According to LAK with a full core hole on r²SCAN geometries, an O atom (neighbours Ga at 1.83 Å (which has 3 O), Zn at 2.04 Å (4 O), Zn at 2.12 Å (4 O), Zn at 2.21 Å (3 O); 2.49 Å from the defect) at an O vacancy (charge 0; the missing O was bonded to 1 Ga and 3 Zn; nearest metals Zn at 1.4 Å, Zn at 1.6 Å, Zn at 2.0 Å, Ga at 2.5 Å and Zn at 2.9 Å) in amorphous In-Ga-Zn-O (In:Ga:Zn = 1:3:6) (remark: such values missed their lab check; a learned potential made the glass) has a ΔE_onset (O K-edge XAS, relative to the same atom without the defect) of -0.90 eV and an E_centroid(with defect) − E_centroid(without defect) for the same atom's O K-edge absorption of -0.24 eV.

At the LAK with a full core hole on r²SCAN geometries level, an O atom (neighbours Zn at 1.89 Å (which has 4 O), Ga at 1.97 Å (4 O), In at 2.37 Å (6 O), In at 2.37 Å (6 O); 1.89 Å from the defect) at an O vacancy (charge 0; the missing O was bonded to 1 In and 2 Ga; nearest metals Ga at 1.6 Å, Ga at 1.8 Å, In at 2.3 Å, Zn at 2.9 Å and Zn at 3.0 Å) in amorphous InGaZnO4 (a-InGaZnO4) (remark: such values missed their lab check; a learned potential made the glass) shows a ΔE_onset (O K-edge XAS, relative to the same atom without the defect) of -0.51 eV and an E_centroid(with defect) − E_centroid(without defect) for the same atom's O K-edge absorption of -0.18 eV.

According to r²SCAN with a full core hole, an O atom (neighbours Ga at 1.85 Å (which has 4 O), Ga at 1.99 Å (5 O), In at 2.24 Å (6 O), In at 2.47 Å (6 O); 2.54 Å from the defect) at an O vacancy (charge +2; the missing O was bonded to 1 In and 2 Ga; nearest metals Ga at 2.1 Å, In at 2.4 Å, Ga at 2.5 Å, Ga at 3.2 Å and Ga at 3.4 Å) in amorphous In-Ga-Zn-O (In:Ga:Zn = 1:2:1) (remark: such values missed their lab check; a learned potential made the glass) has a ΔE_onset (O K-edge XAS, relative to the same atom without the defect) of 0.05 eV and an E_centroid(with defect) − E_centroid(without defect) for the same atom's O K-edge absorption of 0.06 eV.

According to r²SCAN with a full core hole, an O atom (neighbours In at 2.09 Å (which has 6 O), In at 2.09 Å (5 O), In at 2.23 Å (5 O); 3.59 Å from the defect) at an O vacancy (charge +2; the missing O was bonded to 3 In; nearest metals In at 2.5 Å, In at 2.9 Å, In at 3.2 Å, In at 3.6 Å and In at 3.8 Å) in amorphous In2O3 (a-In2O3) (remark: such values missed their lab check; a learned potential made the glass; includes a lasting rearrangement of the glass) has a ΔE_onset (O K-edge XAS, relative to the same atom without the defect) of 0.04 eV and an E_centroid(with defect) − E_centroid(without defect) for the same atom's O K-edge absorption of 0.10 eV.

According to r²SCAN with a full core hole, an O atom (neighbours Zn at 1.90 Å (which has 3 O), Zn at 1.98 Å (4 O), Zn at 2.00 Å (4 O), In at 2.24 Å (6 O); 2.55 Å from the defect) at an O vacancy (charge +2; the missing O was bonded to 2 In and 2 Zn; nearest metals Zn at 2.1 Å, In at 2.1 Å, In at 2.5 Å, Zn at 2.7 Å and Zn at 3.3 Å) in amorphous In-Ga-Zn-O (In:Ga:Zn = 1:1:2) (remark: such values missed their lab check; a learned potential made the glass) has a ΔE_onset (O K-edge XAS, relative to the same atom without the defect) of -0.20 eV and an E_centroid(with defect) − E_centroid(without defect) for the same atom's O K-edge absorption of -0.05 eV.

At the r²SCAN with half a core hole level, an O atom (neighbours Ga at 1.83 Å (which has 4 O), Zn at 1.92 Å (4 O), In at 2.17 Å (5 O), In at 2.63 Å (6 O); 2.9 Å from the defect) at an O vacancy (charge +2; the missing O was bonded to 2 In and 1 Ga; nearest metals In at 2.3 Å, Ga at 2.4 Å, In at 2.4 Å, In at 2.7 Å and Ga at 3.5 Å) in amorphous In-Ga-Zn-O (In:Ga:Zn = 2:1:1) (remark: such values missed their lab check; a learned potential made the glass; includes a lasting rearrangement of the glass) shows a ΔE_onset (O K-edge XAS, relative to the same atom without the defect) of 0.10 eV and an E_centroid(with defect) − E_centroid(without defect) for the same atom's O K-edge absorption of -0.33 eV.

At the LAK with a full core hole on r²SCAN geometries level, an O atom (neighbours In at 2.06 Å (which has 5 O), In at 2.12 Å (5 O), In at 2.14 Å (5 O); 2.24 Å from the defect) at an O vacancy (charge +2; the missing O was bonded to 4 In; nearest metals In at 2.3 Å, In at 2.3 Å, In at 2.5 Å, In at 2.6 Å and Ga at 3.7 Å) in amorphous In-Ga-Zn oxide (In:Ga:Zn = 4:1:1) (remark: such values missed their lab check; a learned potential made the glass) shows a ΔE_onset (O K-edge XAS, relative to the same atom without the defect) of -0.02 eV and an E_centroid(with defect) − E_centroid(without defect) for the same atom's O K-edge absorption of -0.15 eV.

At the LAK with a full core hole on r²SCAN geometries level, an O atom (neighbours Ga at 1.84 Å (which has 4 O), In at 2.19 Å (6 O), In at 2.28 Å (6 O), Zn at 2.35 Å (5 O); 2.68 Å from the defect) at an O vacancy (charge +2; the missing O was bonded to 2 In and 1 Zn; nearest metals Zn at 2.2 Å, In at 2.3 Å, In at 2.7 Å, Zn at 3.2 Å and In at 3.3 Å) in amorphous In-Ga-Zn-O (In:Ga:Zn = 5:1:3) (remark: such values missed their lab check; a learned potential made the glass) shows a ΔE_onset (O K-edge XAS, relative to the same atom without the defect) of -0.16 eV and an E_centroid(with defect) − E_centroid(without defect) for the same atom's O K-edge absorption of -0.17 eV.

According to r²SCAN with half a core hole, an O atom (neighbours Ga at 1.90 Å (which has 4 O), Ga at 2.00 Å (4 O), Ga at 2.12 Å (4 O), Ga at 2.14 Å (5 O); 2.28 Å from the defect) at an O vacancy (charge 0; the missing O was bonded to 3 Ga; nearest metals Ga at 1.5 Å, Ga at 1.7 Å, Ga at 2.0 Å, Ga at 2.8 Å and Ga at 3.1 Å) in amorphous Ga2O3 (a-Ga2O3) (remark: such values missed their lab check; a learned potential made the glass) has a ΔE_onset (O K-edge XAS, relative to the same atom without the defect) of -0.50 eV and an E_centroid(with defect) − E_centroid(without defect) for the same atom's O K-edge absorption of -0.40 eV.

At the r²SCAN with a full core hole level, an O atom (neighbours Ga at 1.82 Å (which has 4 O), Ga at 1.90 Å (4 O), In at 2.25 Å (5 O), In at 2.56 Å (7 O); 2.57 Å from the defect) at an O vacancy (charge +2; the missing O was bonded to 2 In and 1 Ga; nearest metals Ga at 2.5 Å, In at 2.5 Å, In at 2.6 Å, Ga at 2.7 Å and In at 3.4 Å) in amorphous In-Ga oxide (In:Ga = 1:1) (remark: such values missed their lab check; a learned potential made the glass) shows a ΔE_onset (O K-edge XAS, relative to the same atom without the defect) of -0.06 eV and an E_centroid(with defect) − E_centroid(without defect) for the same atom's O K-edge absorption of -0.22 eV.